DD-PBE0 on HSE06 geometries run on cubic diamond (C), Sn–vacancy pair (V(C)–Sn(C)), charge 0, spin 1, about D3d symmetry, nucleus: C with 3 C at 1.51 Å and 1 Sn at 2.09 Å, with the most spin, mean of 6 alike finished: isotropic ¹³C hyperfine coupling constant = 37.2 MHz, ¹³C anisotropic hyperfine parameter b (A∥ = a + 2b) = 14.3 MHz, Voronoi spin population of the atom = 0.240 electrons
HSE06 run on 3C-SiC (space group #216), Au replacing Si (Au(Si)), 3C polytype, charge +1, spin 1, about C1 symmetry, nucleus: C with 4 Si at 1.88 to 1.89 Å, 5.48 Å from the atom with the most spin, mean of 2 alike (remark: the ground state is unsure) finished: isotropic ¹³C hyperfine coupling constant = 7.39 MHz, ¹³C anisotropic hyperfine parameter b (A∥ = a + 2b) = 2.14 MHz, Voronoi spin population of the atom = 0.038 electrons, Ns↑ − Ns↓ in the atom's PAW sphere = 0.003 electrons, integrated p spin density inside the atomic PAW sphere = 0.022 electrons